[HSE06 hybrid DFT] MnMg4Se2Te3 (Imm2) (remark: not the ground state): volume = 30.4 Å³ per atom